DFT results

At the GGA-PBEsol level, an isolated Ru adatom on Ru(0001) with in-surface Ga at a concentration of 1/4 ML (remark: functionals disagree on its spin; the added element's arrangement is assumed) shows a nearest Ru neighbor distance in the transition-state geometry of the most favorable hop of 2.24 Å, an adatom height at the transition state of the easiest hop, relative to the clean surface's outermost atom of 1.49 Å, a Bader charge at the saddle point of the lowest-barrier hop of -0.13 e and an absolute Hirshfeld spin moment of the adatom at the saddle point of the easiest hop of 0.00 Bohr magnetons.